cesium ruthenium fluoride Cs2RuF6 (P-3m1, No. 164)
functional: r2SCAN
formation energy: -2.6 eV/atom